hexagonal Sc2Pd3Ag3 in P6_3/mmc | DFT-r2SCAN | B_0: 129 GPa
cubic CaScAl4 in F-43m | DFT-r2SCAN | B_0: 76 GPa
YRuRh2B in P4/mmm | DFT-r2SCAN | B_0: 201 GPa
tetragonal ScHfRhZn in P4mm | DFT-r2SCAN | B_0: 117 GPa